{"formula": "hexagonal close-packed La", "case": "started as hcp", "xc": "PET-OMAD-S (machine-learned potential)", "remark": "doubtful: it relaxed to a cell whose proportions differ from the given one's by over 8%", "E − E_bcc [meV atom⁻¹]": -59.93}